{"formula": "In2 Se4 Zn1", "sg": "R3m", "xc": "rev-vdW-DF2", "formation energy [eV per atom]": -0.5}
{"formula": "CdMn3Se2Te2", "sg": "R3m", "xc": "r2SCAN+rVV10", "remark": "not the ground state; doubtful: it includes the strain energy of another functional's geometry", "formation energy [eV per atom]": -0.6}
{"formula": "Hf1 N1 V2", "sg": "Cmmm", "xc": "r2SCAN+rVV10", "remark": "doubtful: it includes the strain energy of another functional's geometry", "formation energy [eV per atom]": -0.9}
{"formula": "Ba1 Bi2 O4", "sg": "Fd3̄m", "xc": "GGA-PBEsol", "formation energy [eV per atom]": -1.6}
{"formula": "Ni3PdTe8", "sg": "C2/m", "xc": "GGA-PBEsol", "formation energy [eV per atom]": -0.3}
{"formula": "Na2 Sc1 Te4 Y1", "sg": "P2/m", "xc": "vdW-DF-C09", "remark": "doubtful: it includes the strain energy of another functional's geometry", "formation energy [eV per atom]": -1.3}
{"formula": "Ca1 Cl6 Li2 Pb1", "sg": "R3", "xc": "HSE06", "formation energy [eV per atom]": -1.9}
{"formula": "Ca1 O6 Pb1 Sn2", "sg": "P4/mmm", "xc": "GGA-PBEsol", "formation energy [eV per atom]": -1.8}
{"formula": "Hf2 S1 Zr1", "sg": "Cmcm", "xc": "BEEF-vdW", "formation energy [eV per atom]": -0.7}
{"formula": "C2 Si1 Ti1", "sg": "P6₃mc", "xc": "LDA", "formation energy [eV per atom]": -0.1}
{"formula": "Cd1 Ge1 Rb4 Sn1 Zn1", "sg": "Cm", "case": "Cm configuration, 50% heteroatomic pairs", "xc": "PET-OMat-S (machine-learned potential)", "formation energy [eV per atom]": -0.2}
{"formula": "Sb4 Si3", "sg": "P4̄3m", "xc": "PET-OMat-S (machine-learned potential)", "formation energy [eV per atom]": 0.2}
{"formula": "Cr1 O10 Si4 Zn1", "sg": "P4/ncc", "xc": "GGA-PBEsol", "formation energy [eV per atom]": -2.4}
{"formula": "Al2 B6 N5 P3", "sg": "P3m1", "xc": "SevenNet-0 (machine-learned potential)", "formation energy [eV per atom]": -0.5}
{"formula": "Al1 In1 Ir2", "sg": "P3̄m1", "xc": "LDA", "remark": "doubtful: it includes the strain energy of another functional's geometry", "formation energy [eV per atom]": -0.5}
{"formula": "Br2 I1 Sc1", "sg": "C2/m", "xc": "r²SCAN", "remark": "doubtful: it includes the strain energy of another functional's geometry", "formation energy [eV per atom]": -2.0}